DFT results

Crystal  Case  Theory  Remark  Threshold defect concentration (lowering the lattice thermal conductivity at 300 K by 10%) [cm⁻³]  Threshold defect concentration (lowering the lattice thermal conductivity at 300 K by 50%) [cm⁻³]
4H-carborundum  Rh atom occupying a Si lattice site, 4H, hex. Si site, net charge +1, excl. free-carrier scattering, orientation avg.  HSE06 (partly with r2SCAN force constants) + T-matrix and Boltzmann transport  the same calculation in r2SCAN missed its lab check on dopants that give free carriers; the defect's scattering is probably a little low; from a small supercell, whose images affect the defect strongly  1.3e+18  4.6e+19